Calculated properties

## WMoSe4, sheet, -2% biaxial strain in its plane
SCAN results
electron affinity: 3.75 eV

## niobium tungsten molybdenum selenide (NbW₂MoSe₈) (No. 25)
GFN1-xTB (tight binding) results
bulk modulus B: 51 GPa

## ZnSeO₄, sheet
DFT (PBEsol) results
valence band maximum below the vacuum level: 7.97 eV

## tin selenide (SnSe₂) (No. 72)
HSE06@PBE results
calculated band gap: 1.72 eV
experimental value: SnSe2 (P-3m1): band gap = 1.02 eV

## HfSiC₂ (No. 186)
DFT (PBE) results
theoretical density: 7.151 g/cc
average distance from each atom to its closest neighbor: 1.959 angstrom
unit-cell parameter a: 3.379 angstrom
c lattice constant: 10.83 angstrom
average nearest-neighbor distance at the 4-coordinate Hf site: 2.136 angstrom

## CdPbSeTe (No. 156)
DFT (PBE) results
harmonic mean of the directional hole effective masses: 0.428 m0

## ZrSiC₂ (No. 123)
SevenNet-l3i5 (machine-learned potential) results
remark: doubtful: it relaxed to a cell whose proportions differ from the given one's by over 8%
elastic stiffness coefficient c44: 73.55 GPa
Poisson's ratio (Voigt–Reuss–Hill average): 0.254
longitudinal wave speed c_L in a polycrystal: 8.483 km s⁻¹
transverse sound velocity v_t of the polycrystalline aggregate: 4.872 km s⁻¹
Debye temperature from elastic constants: 711.8 K

## FePTe₃, sheet, ΔL/L_0 = +4% along the in-plane direction orthogonal to a shortest lattice vector, other dimensions clamped
WC results
mean density of states in a window of roughly ±0.2 eV centred on E_F: 0.830 states/eV per atom
E_strained − E_unstrained: 11.49 meV per atom
uniaxial stress (tension positive): 2.236 N/m

## cadmium tin arsenide (CdSnAs₂) (No. 115)
DFT (PBEsol) results
remark: doubtful
Poisson's ratio (Voigt–Reuss–Hill average): 0.331
longitudinal wave speed c_L in a polycrystal: 3.832 km s⁻¹
transverse sound velocity v_t of the polycrystalline aggregate: 1.927 km s⁻¹
Debye temperature from elastic constants: 211.8 K
experimental value: CdSnAs2 (I-42d): transverse speed of sound = 2.06 km/s; CdSnAs2 (chalcopyrite, I-42d): Debye temperature = 234 K (calorimetric, 0 K value, low-temperature specific heat)

## hexagonal close-packed Pd, (10-10) in-plane biaxial strain of +2%
GFN1-xTB (tight binding) results
E_strained − E_unstrained: 1.795 meV per atom
direction-averaged in-plane stress σ_ip (positive for tension): 2.492 GPa

## tungsten molybdenum tantalum sulfide (W₂MoTaS₈) (No. 187)
GFN1-xTB (tight binding) results
remark: without LO-TO splitting
highest Γ-point phonon frequency: 443 cm^-1

## gallium sulfide (GaS), sheet, lattice fixed to that of GaSe
DFT (PBE) results
electron affinity: 4.74 eV